1. underdense amorphous InGaZnO₄ of density 5.53 g/cm³, O atom (bonded to 3 In; 3.86 Å from the defect) at an O vacancy (charge +2; the missing O was bonded to 3 In; nearest metals In at 2.3 Å, In at 2.4 Å, In at 3.0 Å, Ga at 3.5 Å and In at 3.6 Å): DFT (r2SCAN) (remark: such values missed their lab check; a learned potential made the glass; includes a lasting rearrangement of the glass) electric quadrupole coupling constant C_Q of the O-17 nucleus 4.58 MHz, quadrupolar asymmetry parameter ηQ 0.86